Q: What does rev-vdW-DF2 give for the reaction Al(N(CH3)2)3I* → Al(N(CH3)2)3* + I* on Al/Cu-terminated θ-CuAl2(101)?
A: The dTS(Al-I), breaking bond is 2.99 angstrom, the imaginary frequency of the transition state (magnitude, rigid slab) is 24 cm⁻¹, the Q_ads^TS (Bader, net) is -0.95 e and the E_ZPE(TS) − E_ZPE(IS) is -0.02 eV.